DFT results

rhombohedral CaIr₃Si₇ in #167, crystal structure from r2SCAN | PBEsol + Boltzmann transport with a constant mean free path (remark: not checked against measurements) | transverse orbital magnetoresistance Δρ/ρ (averaged over three axes, with field times mean free path at 100 T nm): 2.3 % | transverse orbital magnetoresistance Δρ/ρ (averaged over three axes, with field times mean free path at 1000 T nm): 49 % | longitudinal orbital magnetoresistance Δρ/ρ (averaged over three axes, with field times mean free path at 100 T nm): 1.1 % | longitudinal orbital magnetoresistance Δρ/ρ (averaged over three axes, with field times mean free path at 1000 T nm): 22 %
beta-Si3N4 in P63/m, Si on N's site next to a vacancy of N, on the N site with 3 Si neighbours at a mean 1.73 Å and the N site with 3 Si neighbours at a mean 1.74 Å, net spin 0 μB at charge 0 and 1 μB at charge -1, in a metastable form at charge -1 | r2SCAN + one-dimensional multiphonon theory with HSE06 coupling (remark: one charge is never the lowest (negative U); depends on where the coupling is taken; such values missed their lab check badly, and real capture can be far faster) | direct multiphonon capture cross-section at 300 K (electron capture at charge 0): 1.2e-20 cm²